First-principles data

triclinic ordered In0.5Al0.5N (space group P1, No. 1) by HSE06 hybrid DFT => theoretical E_g (direct) 2.32 eV, theoretical band gap in the presence of spin-orbit coupling 2.32 eV; vs expt.: In0.5Al0.5N (alloy, wurtzite, P63mc): optical gap = 2.56 eV (film, sputtered on sapphire, degenerate n-type 10^20-10^21 cm-3, Burstein-Moss shifted)
tetragonal CsN3 by r2SCAN meta-GGA => ρ 3.32 g/cm³, decomposition energy ΔE_d (compound minus competing phases) -14 meV/atom, cohesive energy of the solid 3.95 eV/atom; vs expt.: density = 3.5 g/cm³ (approximate)
orthorhombic Na3AlTe3 (space group Cmce, No. 64) by r2SCAN+rVV10 => ρ 3.47 g/cm³, decomposition energy ΔE_d (compound minus competing phases) 20 meV/atom, cohesive energy of the solid 3.03 eV/atom
Ta6Nb2PS (space group P4mm) by r2SCAN meta-GGA => net spin moment 0.0 Bohr magnetons per atom
(001) tetragonal USbSe surface (space group P4/nmm, No. 129) by r2SCAN meta-GGA (remark: on (001), next to Se and U) => energy barrier for dissociating gaseous H2 on the surface (r²SCAN) 1.69 eV, TS energy for H2 bond scission calculated with the r2SCAN meta-GGA 1.69 eV, r2SCAN dissociative adsorption energy of H2 (adjacent fragments) 1.58 eV
trigonal Mg2MnN2 (space group P-3m1, No. 164) by HSE06 hybrid DFT => theoretical E_g (direct) 1.71 eV
tetragonal Li3Al3Sb2Te2Br2 (space group P-4m2, No. 115) by DD-RSH-CAM with spin-orbit coupling => theoretical E_g 2.4 eV
monoclinic Hg8Cd7PdO16 (space group P2_1/c, No. 14), spin-unpolarized by HSE06 hybrid DFT => theoretical E_g 1.4 eV